Simulation summary

Within PBE0-D3(BJ) on r2SCAN+rVV10 geometries, the reaction Si-CH3 + HBr → Si-Br + CH4 of one molecule with one Si-CH3 bond in amorphous Si40C44H60 (SiC:H, [H] = 42 at.%) (lowest among the bonds of this kind examined) (remark: the same calculation in r2SCAN+rVV10 missed its lab check on reaction energies; the glass is a bond-switching model) is found to have an E_products − E_reactants (free molecule and empty glass as reactants, byproduct removed to the gas phase) of -1.37 eV. Within RPBE//r2SCAN+rVV10, the reaction N-H* + WF6 → N-WF5* + HF (first ligand exchange) on TiN(111), with a full layer of NH in the places of the next N (0.93 nm² cell) (remark: not checked against measurements) is found to have a ΔE_ads before reaction (negative if bound) of -0.53 eV, an E(separated products) − E(separated reactants) of 1.64 eV and an energy change from the separated reactants to the separated products, at the energetically preferred site found of 0.19 eV. Within binary-encounter-Bethe (BEB) theory on G0W0 levels//ωB97X-D3(BJ), gaseous SnCl3 (name: tin trichloride) (remark: not checked against measurements) is found to have a 10 eV total electron ionisation (EI) cross-section of 0.00994 Å², a 12 eV total electron ionisation (EI) cross-section of 0.194 Å², a 15 eV total electron ionisation (EI) cross-section of 2.18 Å², a 20 eV total electron ionisation (EI) cross-section of 5.82 Å², a 30 eV total electron ionisation (EI) cross-section of 10.4 Å² and a 50 eV total electron ionisation (EI) cross-section of 13.6 Å². Within PBEsol on HSE06 geometries, the N_{O}-Y_{Ge} complex in α-quartz germania [P3_121, No. 152] (charge +1, spin 1/2, about C1 symmetry, nucleus: Ge with 3 O at 1.73 to 1.79 Å and 1 N at 1.89 Å, part of the defect, 1.89 Å from the atom with the most spin) (remark: a lower, rearranged state exists; the isotropic part lacks core polarization) is found to have a ⁷³Ge Fermi contact hyperfine interaction of 18.3 MHz and an anisotropic ⁷³Ge hyperfine coupling constant b (A∥ = a + 2b) of 0.43 MHz. the reaction HCOOH* → HCO* + OH* on Rh(211) precovered with 1.7 (Cp) per nm² (1.78 nm² cell) was studied in rev-vdW-DF2 (remark: this method missed its lab check on clean surfaces' barriers; the search may have missed a lower arrangement of the layer; any barrier to entering the layer is left out), where its transition-state energy relative to the gas-phase reactant equals -0.36 eV. Within r2SCAN meta-GGA, a vacant oxygen site near the boundary between (11-20)-oriented ZnO and its amorphous Al2O3 overlayer (5.3 Å deep in the a-Al2O3 layer measured from interface 1, bonded to 3 Al) (remark: one site in one model; includes a wider rearrangement of the stack; not converged with the cell's size; a lower structure may be missing; the same calculation in HSE06 missed its lab check) is found to have a spacing of the (q/q−1) and (q+1/q) charge transition levels, U_eff = ε(q/q−1) − ε(q+1/q), at q = +1 of -1.67 eV. Within PBEsol on HSE06 geometries, a Si vacancy (charge -1; spin moment 1 μB; 3.5 Å into the Si0.5Ge0.5 from the interface; nearest its centre are Si at 2.0 Å, Ge at 2.0 Å and Ge at 2.1 Å) in a stack of pseudomorphic Si0.5Ge0.5 on Si(001) (remark: atoms' shifts narrowly missed their lab check; one small model of the interface) is found to have an initial-state Si 2p XPS shift produced by the defect at a single atomic site 2.0 Å from its center of 0.33 eV, an initial-state Ge 2p XPS shift produced by the defect at a single atomic site 2.0 Å from its center of -0.11 eV, an initial-state Ge 2p XPS shift produced by the defect at a single atomic site 2.1 Å from its center of -0.55 eV, an initial-state Si 2p XPS shift produced by the defect at a single atomic site 2.1 Å from its center of -0.24 eV, an initial-state Si 2p XPS shift produced by the defect at a single atomic site 3.5 Å from its center of 0.14 eV and an initial-state Ge 2p XPS shift produced by the defect at a single atomic site 3.6 Å from its center of -0.07 eV. The C_{Al}-Ga_{Al} complex in sapphire (aluminum oxide) (charge +3, spin 1, about C1 symmetry, nucleus: C with 3 O at 1.29 to 1.30 Å, part of the defect, 2.85 Å from the atom with the most spin) was studied in r2SCAN on HSE06 geometries, where its Voronoi atomic spin population ρ equals 0.001 electrons. An In atom (bonded to 6 O; 3.84 Å from the defect) at an O vacancy with one H 3.9 Å away (charge -1; as H on metal; the missing O was bonded to 1 In, 2 Ga and 1 Zn; the metals nearest to the vacant site are Ga at 1.8 Å, In at 2.0 Å, In at 2.2 Å, Zn at 2.5 Å and In at 3.2 Å) in amorphous In-Ga-Zn oxide (In:Ga:Zn = 1:2:1) was studied in r2SCAN meta-GGA (remark: not checked against measurements; a learned potential made the glass; the structure isn't a minimum in HSE06; metals trap two of the electrons, and in HSE06 such forms are almost never as stable as charge +1; without the cell's charged background, about 0.2 eV higher per unit of positive charge; with the core hole its sign may differ), where its initial-state In 1s core-level binding energy shift relative to the In average in the defect-free film equals -0.44 eV and its change in the atom's initial-state In 1s binding energy on introducing the defect equals 0.02 eV. Within rev-vdW-DF2, an ordered monolayer of the carboxylic acid C7H6O2 (R-COOH → RCOO* + ½ H2, R = phenyl) on bare Au(111) (3.43 molecules per nm², 1 per cell) (remark: this kind of calculation missed its lab check; without the herringbone reconstruction) is found to have a monolayer thickness d between the uppermost atoms of the uncoated substrate and of the molecules, neglecting H of 7.0 Å. Within r2SCAN meta-GGA, interfacial Rh in the Cu(111)/Si3N4(0001) coincidence interface (beta polymorph of Si3N4) (solute coverage 1 atom per 0.50 nm², 9:1 coincidence cell, 0° rotation, Si3N4 strained -0.3% and -0.3%) (remark: not checked against measurements; an idealized interface, with no sites tried inside the Si3N4; the conductor would break within itself first; the fracture surfaces are metastable; includes a transfer of charge that parted faces wouldn't have) is found to have a solute free-surface segregation energy, Si3N4 fracture surface vs bulk Cu substitutional site (negative if favourable) of 0.71 eV. C replacing O near the interface of an amorphous HfO2 layer on amorphous InGaZn4O7 (z = 3.7 Å into amorphous InGaZn4O7, with z = 0 at interface 1) was studied in HSE06 hybrid DFT (remark: one site in one model; a metastable level; the glass itself may hold the carrier; a nearby site is lower; a lower state of another sort isn't counted; includes a wider rearrangement of the stack; this method missed its lab check), where its defect level (+6/+5) above EV of a-InGaZn4O7 equals 2.17 eV. the loss of one H atom from adsorbed H2O to the Mo(110) surface, leaving OH* and H*, at a PF3 precoverage of 3.6 per nm² (slab area 1.12 × 10⁻¹⁴ cm² per cell) was studied in optB88-vdW//rev-vdW-DF2 (remark: not checked against measurements), where its ΔEr (each adsorbed species calculated separately) equals -1.22 eV. Within HSE06 on r2SCAN geometries, an O atom (bonded to 1 In, 2 Ga and 1 Zn; 3.20 Å from the defect) at an O vacancy holding one H (charge -1; as H on metal; the missing O was bonded to 1 In, 1 Ga and 1 Zn; nearest metals Ga at 1.7 Å, Zn at 1.7 Å, In at 2.4 Å, Ga at 2.6 Å and In at 2.9 Å) in amorphous InGaZnO4 (remark: such values missed their lab check; a learned potential made the glass; it may ionize in a larger cell; metals trap two of the electrons, and in HSE06 such forms are almost never as stable as charge +1) is found to have an electric quadrupole coupling constant C_Q of the O-17 nucleus of 3.50 MHz. Within r2SCAN meta-GGA, Ru [Fm-3m] (in shear on (111) along [11-2], other stresses relaxed) (remark: past the first instability in r2SCAN) is found to have an effective elastic constant of the slowest sound wave at shear strain γ = 10.5% of 129.8 GPa, an effective elastic constant of the slowest sound wave at shear strain γ = 14% of 100.2 GPa and an effective elastic constant of the slowest sound wave at shear strain γ = 21% of 6.2 GPa. Within r2SCAN+rVV10, a wurtzite Al0.67Sc0.33N(0001) film sandwiched between two Pt(111) electrodes under short-circuit boundary conditions (8 cation planes thick, ordered alloy with zigzag chains of the rarer cation, fcc Pt strained to fit the film, abrupt single-domain model, polarized from bottom to top, with one N vacancy in the outermost layer at the top interface, one per 55 Å², neutral cell) (remark: not checked against measurements) is found to have a distance of the closest scandium atom from the vacancy site in the optimised geometry of 2.33 Å and a distance of the closest aluminum atom from the vacancy site in the optimised geometry of 2.59 Å.